Compound  System  Method  Remark  Core-level O 1s binding-energy shift (relative to its element's mean in the defect-free film) [eV]
a-InGaZnO4 (cooling rate 270 K/ps)  O atom (neighbours Ga at 1.95 Å (which has 5 O), Zn at 2.02 Å (5 O), Zn at 2.04 Å (4 O), In at 2.25 Å (5 O)), quenched structure 5, no defects  r²SCAN ΔSCF  not checked against measurements; a learned potential made the glass  -0.17